Calculated properties

Task: estimate the r²SCAN result for NaCuHgSnSe₄ [I4̄, #82] (biaxial ε∥ = +1.2%, (110) plane).
Answer: energy relative to the unstrained structure 1.896 meV atom⁻¹ and mean biaxial stress (tension positive) 0.919 GPa

Task: estimate the GFN1-xTB (tight binding) result for Ge₃Si₁₁ [R3m, #160] (uniaxially strained by +1.6% along [11̄00]).
Answer: energy relative to the unstrained structure 2.058 meV atom⁻¹ and uniaxial stress σ (positive in tension) 1.842 GPa

Task: estimate the PET-MAD-S 1.6+D3(BJ) (machine-learned potential) result for delafossite AgAlO2 [R-3m] (-1.6% biaxial strain in the (0001) plane).
Answer: energy relative to the unstrained structure 7.193 meV atom⁻¹ and mean biaxial stress (tension positive) -6.926 GPa

Q: What does GGA-PBEsol give for AlSb [P42/mnm] (-1.5% uniaxial strain along [110], other dimensions held)?
A: The energy relative to the unstrained structure is 1.561 meV atom⁻¹ and the uniaxial stress σ (positive in tension) is -1.032 GPa.

Q: What does r2SCAN+D3(BJ) give for TeSe₂ [C2, #5] (biaxial ε∥ = -0.75%, (010) plane)?
A: The energy relative to the unstrained structure is 0.605 meV atom⁻¹ and the mean biaxial stress (tension positive) is -0.442 GPa.

Task: estimate the r²SCAN result for MgAgAs-type TiPtGe (biaxial ε∥ = +1.5%, (110) plane).
Answer: energy relative to the unstrained structure 6.783 meV atom⁻¹ and mean biaxial stress (tension positive) 4.033 GPa

Task: estimate the r²SCAN result for AlBNAs [R3m] (-1% biaxial strain in the (11-20) plane).
Answer: energy relative to the unstrained structure 3.205 meV atom⁻¹ and mean biaxial stress (tension positive) -4.069 GPa

Task: estimate the r²SCAN result for RbHgScF6 [P312] (-1.2% uniaxial strain along [11-20]).
Answer: energy relative to the unstrained structure 0.197 meV atom⁻¹ and uniaxial stress σ (positive in tension) -0.266 GPa

Q: What does MACE-MPA-0 (machine-learned potential) give for Sr₂Bi₂O₇ [Imma, #74] (biaxial ε∥ = -1%, (010) plane)?
A: The energy relative to the unstrained structure is 1.658 meV atom⁻¹ and the mean biaxial stress (tension positive) is -1.705 GPa.

Q: What does WC give for AgAlS₂ [P3m1, #156] (biaxial ε∥ = -3%, (0001) plane)?
A: The energy relative to the unstrained structure is 16.57 meV atom⁻¹ and the mean biaxial stress (tension positive) is -5.178 GPa.

Q: What does r2SCAN+D4 give for ordered Mg₀.₅Zn₀.₅O [Pmn2₁, #31] (biaxial ε∥ = +0.8%, (001) plane)?
A: The energy relative to the unstrained structure is 0.602 meV atom⁻¹ and the mean biaxial stress (tension positive) is 1.097 GPa.

Q: What does GGA-PBEsol give for wurtsalt ZnZrN2 [P3m1] (-1.5% biaxial strain in the (0001) plane)?
A: The energy relative to the unstrained structure is 8.237 meV atom⁻¹ and the mean biaxial stress (tension positive) is -6.994 GPa.